First-principles data

clean Ru(0001), surface Ru atom (bonded to 9 Ru, and to 2 O of the adsorbate; 0.1 Å above the adsorbate-free surface's top heavy atom) beside reacted O2 (split into 2 × O (on Ru)), at a coverage of 0.99/nm² by PBEsol ΔSCF on r2SCAN+rVV10 geometries (remark: other products may be lower) → binding energy of the Ru 3d5/2 photoemission line (zero at the Fermi level, calibrated using one measured line) 280.15 eV, Ru 3d5/2 chemical shift referenced to the substrate's own Ru 3d5/2 line 0.15 eV
bare RuAl(110), surface Ru atom (bonded to H, 6 Al and 4 Ru, and to Si of the adsorbate; 0.1 Å above the adsorbate-free surface's top heavy atom; one of 2 alike) beside reacted SiH2Cl2 (split into ClSi (on Ru), 2 × H (on Ru) and Cl (on Al and Ru)), coverage 1.00 per nm² by r2SCAN ΔSCF on r2SCAN+rVV10 geometries (remark: its lab check passed, but had no case like this; its calibration, in a metal, may not carry over; other products may be lower) → binding energy of the Ru 3d5/2 photoemission line (zero at the Fermi level, calibrated using one measured line) 279.02 eV